DFT results

r2SCAN predicts that the neutral point defect V_Zn in monoclinic sodium zinc oxide (Na2Zn2O3) (space group P21/c, monoclinic) (28-atom cell, chemical potentials of the pure elements) has a formation energy of 5.20 eV.
PBE gives a neutral Si vacancy (site 2 of 3) in VSi3C4 (space group P3m1) (32-atom cell, from the pure elements) a formation energy of 5.77 eV.
PBE predicts that the neutral point defect V_C (site 5 of 6) in monoclinic SnSi5C6 (space group Cm, monoclinic) (24-atom cell, chemical potentials of the pure elements) has a formation energy of 4.08 eV.
PET-OMAD-S (machine-learned potential) predicts that the neutral point defect Se_Te in a sheet of Sb2Se2Te (35-atom cell, chemical potentials of the pure elements) has a formation energy of -0.21 eV.
MACE-MPA-0 (machine-learned potential) gives a neutral Nb vacancy in NbWS4 (space group P-6m2) (24-atom cell, from the pure elements) (remark: doubtful: it includes the strain energy of another functional's geometry) a formation energy of 5.72 eV.
MACE-MPA-0 (machine-learned potential) predicts that the neutral point defect Ge_C (next to 4 Si) in trigonal GeSiC2 (space group P3m1, trigonal) (32-atom cell, chemical potentials of the pure elements) has a formation energy of 3.95 eV.
PET-OMat-S (machine-learned potential) predicts that the neutral point defect W_Te (next to 3 Cr) in hexagonal tungsten chromium telluride (WCrTe4) (space group P-6m2, hexagonal) (24-atom cell, chemical potentials of the pure elements) (remark: doubtful: it includes the strain energy of another functional's geometry) has a formation energy of 3.78 eV.
PET-MAD-S 1.6 (machine-learned potential) predicts that a neutral Ge vacancy (next to 3 Ge and 1 Sn) in SnGe (space group P3m1) (32-atom cell, Sn-rich) has a formation energy of 0.96 eV.
PBEsol predicts that the neutral point defect V_Pd in orthorhombic hafnium palladium silicide (HfPdSi) (space group Pnma, orthorhombic) (24-atom cell, chemical potentials of the pure elements) (remark: doubtful: it includes the strain energy of another functional's geometry) has a formation energy of 3.08 eV.
PET-OMAD-S (machine-learned potential) gives the neutral point defect Al_Ga in monoclinic GaAl2 intermetallic (space group C2/c, monoclinic) (36-atom host supercell, Ga-rich regime) a formation energy of -0.09 eV.
PBE gives a neutral Bi vacancy (site 1 of 2) in Bi2FeAlO6 (space group R3) (30-atom cell, from the pure elements) a formation energy of 4.16 eV.
PET-OMat-S (machine-learned potential) gives the neutral point defect V_Al (site 2 of 2) in monoclinic aluminum sulfide (Al2S3) (space group Cc, monoclinic) (30-atom host supercell, S-rich regime) a formation energy of 2.04 eV.
LDA predicts that the neutral point defect Li_i in cubic GeC7 (space group P-43m, cubic) (32-atom host supercell, Ge-rich regime) (remark: doubtful) has a formation energy of 5.52 eV.
SevenNet-l3i5 (machine-learned potential) predicts that the neutral point defect V_F (site 2 of 2) in trirutile-type Li2TiF6 (36-atom cell, chemical potentials of the pure elements) has a formation energy of 4.40 eV.
PBE predicts that the neutral point defect Cd_i in cubic PdCd3 intermetallic (space group Pm-3m, cubic) (32-atom host supercell, Pd-rich regime) (remark: doubtful: it includes the strain energy of another functional's geometry) has a formation energy of 4.42 eV.
r2SCAN gives the neutral point defect V_Zn in tetragonal zinc indium selenide (ZnIn2Se4) (space group I-4, tetragonal) ((001) biaxial strain ε = -1%, 35-atom cell, relative to the pure elements) (remark: doubtful: it includes the strain energy of another functional's geometry) a formation energy of 3.59 eV.
PBEsol predicts that the neutral point defect Zr_Hf in tetragonal hafnium zirconium carbide (HfZrC2) (space group P4/nmm, tetragonal) (32-atom cell, chemical potentials of the pure elements) has a formation energy of 0.20 eV.
SevenNet-0 (machine-learned potential) predicts that the neutral point defect V_B in KBBF (KBe2BO3F2) (36-atom cell, chemical potentials of the pure elements) has a formation energy of 10.87 eV.
r2SCAN predicts that the neutral point defect Pb_i in rhombohedral magnesium lead selenide (MgPb3Se4) (space group R-3m, rhombohedral) (32-atom cell, chemical potentials of the pure elements) has a formation energy of 3.20 eV.
PBE gives the neutral point defect V_Se (next to 3 Bi and 3 In) in a sheet of bismuth indium selenide (BiInSe3) (35-atom cell, chemical potentials of the pure elements) (remark: doubtful: it includes the strain energy of another functional's geometry) a formation energy of 1.79 eV.
PBEsol predicts that the neutral point defect V_Y in monoclinic yttrium niobium oxide (YNbO4) (space group P2/c, monoclinic) (24-atom cell, chemical potentials of the pure elements) has a formation energy of 14.82 eV.
SevenNet-0 (machine-learned potential) gives the neutral point defect V_Si in ε-FeSi (space group P213, cubic) (32-atom host supercell, Si-rich regime) a formation energy of 2.53 eV.
SevenNet-0 (machine-learned potential) predicts that the neutral point defect V_O in orthorhombic Si2N2O (space group Cmc21, orthorhombic) (30-atom cell, chemical potentials of the pure elements) has a formation energy of 6.66 eV.
SevenNet-0 (machine-learned potential) predicts that a neutral Ga-on-In antisite in InGaAlSb3 (space group Imm2) (30-atom cell, from the pure elements) has a formation energy of -0.05 eV.